DFT results

Formula & System & Functional & Remark & Result \\
\hline
GaAs (gallium monoarsenide) & Ga vacancy, in its lowest form at each charge & DD-r2SCAN & - & lowest principal value of the elastic dipole tensor for q = -2, E$_F$ = E$_{VBM}$ (positive = expansive) -9.8 eV; P$_2$ (principal elastic dipole components ordered P$_1$ ≤ P$_2$ ≤ P$_3$, positive = expansive), q = -2, E$_F$ = E$_{VBM}$ -3.8 eV; largest elastic dipole eigenvalue at charge -2, Fermi energy at the valence-band maximum (positive if the lattice expands) -3.8 eV \\
aqueous conversion of [Cu(C2F3O2)(H2O)3] (distorted tetrahedral, singlet, ligand bound by 1 carboxyl O) to [Cu(C2F3O2)(H2O)] (linear, singlet, ligand bound by 1 carboxyl O) & balanced by liquid water; ligand, in any protonation state: trifluoroacetate & ωB97M-V/SMD//B3LYP-D4 with no outer waters & not checked against measurements & standard-state Gibbs free energy change (25 °C) -14.1 kJ/mol \\